{"formula": "Cr3ReSi4", "sg": "R3", "xc": "PBE", "remark": "doubtful", "magnetic moment [μB/atom]": 0.33}